Calculated properties

Q: What does r2SCAN+rVV10 give for orthorhombic Gd2Ni2Sn [Immm]?
A: The volume per atom is 20.0 Å3/atom.

Q: What does DFT-PBEsol give for hafnium tin carbide MAX phase?
A: The theoretical band gap is 0.00 eV.